Calculations on iron antimonate (space group I4_1md, tetragonal) (temperature: 300) with r2SCAN+U yield a Γ_4ph/Γ_total of heat-carrying phonons at room temperature (r2SCAN+U, BTE) of 2.9 % and a mean free path at which the normalized cumulative κph reaches 0.5 at room temperature in r²SCAN+U BTE calculations of 74.9 nm.
With r2SCAN+rVV10, we obtain for Ga2Se5 (space group P2_12_12, orthorhombic) a modulus of rigidity (G) of 19 GPa and a Young's modulus of 47 GPa.
With r2SCAN+rVV10, we obtain for NiNb8PTe8 (space group P2_12_12, orthorhombic) a ρ of 6.60 g/cm³, an E_compound − E_competing phases of -17 meV per atom, a cohesion energy of 5.23 eV atom⁻¹ and an electronic density of states at the Fermi level N(EF) of 0.51 per eV per atom.
With r2SCAN+U, we obtain for CuZnAsO4 (space group R3, rhombohedral) a ρ of 4.65 g/cm³ and an E_compound − E_competing phases of 34 meV per atom.
Calculations on CuTeBrCl4 (space group C2, monoclinic) with r2SCAN+U+rVV10 yield a magnetic moment per atom of 0.00 μ_B/atom.
Calculations on Cu3TiTa3O11 (space group C2, monoclinic) with r²SCAN yield a magnetic moment per atom of 0.00 μ_B/atom.
With AMSET without the carriers' screening of phonons (r2SCAN's bands fitted to HSE06's, with spin-orbit coupling), we obtain for Al5C3N (space group P6_3/mmc, hexagonal) a relative contribution of polar optical phonons to electron scattering in the pure crystal at 900 K of 96 %, an n-type power factor anisotropy at 900 K (AMSET, best-axis peak over worst-axis value at the same doping) of 12.9, an n-type PF_max at 900 K (AMSET, best axis) of 18.0 μW/(cm K²), a σ (AMSET, ne = 10¹⁹ cm⁻³, T = 900 K) of 31 S/cm and an AMSET carrier mobility at an n-type doping level of 10¹⁹ cm⁻³ and T = 900 K of 19 cm2/V·s.
Calculations on CoSi3 (space group P-3m1, trigonal) with r²SCAN yield a ρ of 4.37 g/cm³, an E_compound − E_competing phases of 95 meV per atom, a cohesion energy of 4.89 eV atom⁻¹ and an electronic density of states at the Fermi level N(EF) of 0.37 per eV per atom.